Crystal	Symmetry	Case	Theory	Remark	Result
monoclinic ZrO2	P21/c	N on O's site next to Y on Zr's site, charge +1, spin 1/2, on the O site with 3 Zr at a mean 2.09 Å, about C1 symmetry, nucleus: Y with 6 O at 2.17 to 2.32 Å and 1 N at 3.02 Å, part of the defect, 3.02 Å from the atom with the most spin	HSE06 hybrid DFT	the isotropic part lacks core polarization	⁸⁹Y HFC principal value (smallest in magnitude) -0.08 MHz; intermediate-magnitude principal value of the ⁸⁹Y hyperfine tensor 0.17 MHz; ⁸⁹Y principal hyperfine coupling constant (largest in magnitude) 0.18 MHz
clean (101̄0) surface of wurtzite ZnO	-	C atom (in C5HF6O2; bonded to O and 2 C; one of 2 alike) of reacted hexafluoroacetylacetone (enol) (split into C5HF6O2 (on Zn) and H (on O)), adsorbed at a surface density of 0.75 × 10¹⁴ per cm²	PBEsol ΔSCF on r2SCAN+rVV10 geometries	its lab check passed, but had no case like this; other products may be lower; less sure, as electrons probably drifted into a level that the hole pulls down	C 1s binding energy (referenced to the vacuum level of the adsorbate-free surface, calibrated to one measured line) 292.29 eV
InP	F4̄3m, cubic	In-site As in the core of the 90° In-core Shockley partial, Burgers vector 1/6⟨112⟩, line along ⟨110⟩, glide plane (111), core structure: glide set, with the double-period reconstruction, one defect per 16.7 Å of line	dielectric-dependent r2SCAN hybrid on r2SCAN geometries	the same calculation in r2SCAN missed its lab check in Si; includes the potential of a charged line, which depends on the cell	E_b to the dislocation, attraction positive, E_F − E_VBM = 64% of E_g, q = +2 at the core and +1 in the bulk 1.85 eV
one excess Hf atom in hydrogenated a-SiN at 20 at.% H	-	q = 0, mean over supercells	r2SCAN+rVV10 on r2SCAN geometries	not checked against measurements; the glass is a bond-switching model; a saddle is unconfirmed; a lower path may be missing; charge or spin leaves the guest in some cells; an electronic state is unsure; the glass settles at the lowest site, which raises the barrier	effective migration barrier over 10 Å, measured from the lowest site 6.42 eV
wurtzite Al₀.₆₇Sc₀.₃₃N(0001) capacitor with Ru(0001) electrodes under short-circuit boundary conditions	-	8 cation planes thick, ordered alloy with zigzag chains of the rarer cation, hcp Ru strained to fit the film, abrupt single-domain model, with 1/3 N removed for each outermost cation at its top interface, at the top electrode	r2SCAN+rVV10	this method missed its lab check; includes any change in the interface's bonding	ferroelectric modulation of the electron barrier height (polarisation away from minus towards the electrode) 0.48 eV; effective screening length of the electrodes 0.020 Å
NH3 adsorbed on Rh(211) precovered with 1.7 (Cp) per nm²	-	1.78 nm² cell	rev-vdW-DF2	the search may have missed a lower arrangement of the layer	shortest N–Rh bond length between adsorbate and surface 2.15 Å; longest nitrogen-hydrogen bond length in the adsorbate 1.03 Å
atomic H adsorbed on Ru(0001) precovered with 2.5 (MeCp) per nm²	-	1.59 nm² cell	optB88-vdW//rev-vdW-DF2	the same calculation in rev-vdW-DF2 missed its lab check on clean surfaces; the clean surface's cell may differ in width	shift in adsorption energy vs. the clean surface (positive if weaker) 0.02 eV
1T-PtSe₂ (monolayer, free-standing), defect: Sn adatom	-	-	rev-vdW-DF2	depends on the cell's size; not checked against measurements	E_form of the neutral defect relative to bulk α-Sn 1.03 eV
Pca21 La:HfO₂ (12.5% La on the cation sublattice, 3.12% compensating V_O on the O sublattice, dopants filling adjacent (001) cation planes in sequence)	-	unstrained Hf₂₈La₄O₆₂ supercell	DFT-LDA	not checked against measurements; the polar phase is strongly distorted	mean electronic dielectric constant 5.11
a-HfO₂ on a-Al₂O₃	-	O atom (bonded to 2 Al at 1.77 to 1.78 Å and 1 Hf at 2.04 Å; 3.7 Å from the defect's centre; 1.0 Å into the amorphous Al2O3 from the interface) at interstitial H (charge +1; 0.7 Å into the amorphous HfO2 from the interface) in a stack	HSE06 hybrid DFT	one small model of the interface; includes a wider rearrangement of the stack	IAO atomic charge of oxygen in the electronic ground state -0.83 e
β-Si₃N₄(0001) with 6.0 NH₂/nm² and 6.0 NH/nm²	-	band of the rock of NH2 bonded to Si (the lower in wavenumber of 2 such; 2 modes per cell) at the reacting site after the step Ru(dmbd)(CO)3 → Ru(dmbd)(CO)2* + CO (dmbd = 2,3-dimethylbutadiene), slab model with a cell area of 1.5 nm²	DFT (PBEsol)	not checked against measurements; the product may have lower forms	per-cell infrared absorption intensity for light polarized normal to the surface 2.1 km/mol
ordered Mg₀.₇₅Cd₀.₂₅Te	P4̄3m, cubic	gold substituting for magnesium (AuMg), ordered alloy	r2SCAN+rVV10	the spin is unsure	number of unpaired electrons in the 0 charge state 1; number of unpaired electrons in the -1 charge state 0.0
bimolecular gas-phase exchange MoOCl₄ + GeH₄ → MoH(O)Cl₃ + GeH₃Cl	-	-	transition-state theory with Eckart tunneling on ωB97M-V//ωB97X-D3(BJ)	not checked against measurements	log10 P_rxn (per collision, T = 100 °C, high-pressure limit) -16.1; log10 P_rxn (per collision, T = 200 °C, high-pressure limit) -13.5; log10 P_rxn (per collision, T = 300 °C, high-pressure limit) -11.8; log10 P_rxn (per collision, T = 400 °C, high-pressure limit) -10.6
InGaZnO₄ in a low-density amorphous state at 5.53 g/cm³	-	O atom (bonded to 2 Ga and 1 Zn; 2.48 Å from the defect) at an O vacancy with one H 4.3 Å away (charge +1; as H on metal; the missing O was bonded to 3 Ga and 1 Zn; the metals nearest to the vacant site are Ga at 2.1 Å, Zn at 2.2 Å, Ga at 2.4 Å, Ga at 2.5 Å and Ga at 3.1 Å)	LAK on r2SCAN geometries	such values missed their lab check; a learned potential made the glass; the structure isn't a minimum in HSE06	nuclear quadrupole coupling constant C_Q of ¹⁷O 5.01 MHz
m-HfO₂	-	complex formed by a vacant hafnium site and an interstitial hydrogen atom (Va_{Hf}–Hᵢ), spin-polarized, total moment 1 μB at charge state 0 and 0 μB at charge state -1	r2SCAN meta-GGA	such values missed their lab check	effective mode energy in charge state 0, one-dimensional 0/-1 configuration coordinate 22 meV; structural relaxation energy of the q = -1 state from the atomic positions of the q = 0 state 1.41 eV; Huang-Rhys parameter for charge state -1, from the relaxed geometry of charge state 0 47; effective mode energy in charge state -1, one-dimensional 0/-1 configuration coordinate 26 meV; luminescence band width at 0 K for capture of an electron by the defect with charge 0 0.51 eV
Re	P63/mmc	dissolved Ir	r2SCAN meta-GGA	this method missed its lab check on differences between solutes	equilibrium activation enthalpy of vacancy-assisted diffusion, with its most stable site as the zero of energy 5.67 eV
clean TiN(100) slab	-	C atom (bonded to N and 4 Ti of the surface) of reacted CF (split into C (on N and Ti) and F (on Ti)), adsorbed at a surface density of 0.86 × 10¹⁴ per cm²	r2SCAN+rVV10	other products may be lower	bond length between adsorbate C and surface N 1.32 Å; min. C-Ti bond length (to surface) 2.43 Å; longest C–Ti(surf) bond length 2.46 Å; height relative to the topmost heavy atom of the surface before adsorption 1.1 Å
BN	F4̄3m, cubic	complex formed by carbon substituting for boron and an interstitial hydrogen atom (C_{B}–Hᵢ), spin-1/2 center with charge -1, near-Cs symmetry	DD-PBE0 on HSE06 geometries	this charge is never the stable one	net unpaired spin on all boron atoms combined 0.16 electrons; net unpaired spin on all carbon atoms combined 0.45 electrons; net unpaired spin on all hydrogen atoms combined 0.01 electrons; net unpaired spin on all nitrogen atoms combined 0.38 electrons
Ce-doped polar orthorhombic HfO₂ (Pca2₁) with Ce on 12.5% of cation sites	-	biaxially strained (0%) (001) film, single Hf₂₈Ce₄O₆₄ SQS, coherent polarization reversal, O-crossing path through Pbcm (cation planes traversed)	r2SCAN meta-GGA	not checked against measurements	polarization switching barrier 177.2 meV per formula unit; relative energy of the reversed state (initial state = 0, dopants not redistributed) -0.3 meV per formula unit; P_s along c (ΔP/2) 72.7 μC/cm2
an O vacancy near the interface of amorphous Al2O3 on monolayer WSe2	-	4.8 Å into the amorphous Al2O3 from interface 1, at a site bonded to 3 Al	TASK	one site in one model; includes a wider rearrangement of the stack; a lower structure may be missing; the same calculation in HSE06 missed its lab check	effective Hubbard correlation energy U of the defect at charge +1 -1.28 eV
a-SiO₂ with 4.1 surface OH sites per nm²	-	band of the bend of OH bonded to Si (mixed with the antisymmetric N-C stretch of CH3 bonded to N; rock of CH3 bonded to N; the higher in wavenumber of 2 such; 2 modes per cell) at the reacting site before the step O-H* + O-Hf(C5H5)(NMe2)2* → (O)2Hf(C5H5)(NMe2)* + HNMe2 (earlier: HfCp(NMe2)3 binds at O-H and loses NMe2 as HNMe2), slab model with a cell area of 1.5 nm²	r2SCAN+rVV10	such values missed their lab check in r2SCAN+rVV10; one small patch, and a learned potential made the glass	intensity-weighted band center in the harmonic approximation 1144 1/cm
rutile TiO₂	P4₂/mnm, tetragonal	nickel substituting for titanium (NiTi), charge +1, spin 1/2, about C1 symmetry, nucleus: Ti with 6 O at 1.82 to 2.24 Å, 2.24 Å from the atom with the most spin	PBEsol on HSE06 geometries	not checked against measurements; this charge is never the stable one; the ground state is unsure	quadrupole coupling constant eQV_zz/h for titanium-47 15.0 MHz
non-crystalline Ga-Zn oxide of metal composition Ga:Zn = 1:2	-	Zn atom (bonded to 4 O; to 5 O without the defect; 3.81 Å from the defect) at an O vacancy holding two H (charge 0; as two H on metals; the missing O was bonded to 4 Zn; nearest metals Zn at 1.6 Å, Zn at 1.8 Å, Zn at 2.3 Å, Zn at 2.6 Å and Zn at 3.4 Å)	HSE06 on r2SCAN geometries	such values missed their lab check; a learned potential made the glass	⁶⁷Zn NMR quadrupolar coupling parameter C_Q 9.7 MHz
amorphous Ga2O3	-	one N2 molecule, at one cell's bottleneck, in a ring of 5 Ga and 5 O atoms, centred 1.68 Å from the nearest atom of the undisturbed glass, closest contact N to O 2.17 Å	r2SCAN+rVV10	not checked against measurements; a learned potential made the glass; for the intact gas, which may also react with the glass; a lower path may be missing	percolation barrier for permeation through the glass, measured from the free gas 4.32 eV; activation energy for diffusion, from the most stable site to the top of the easiest path through the glass 3.54 eV; zero-point energy (ZPE) correction to the energy barrier for permeation 0.08 eV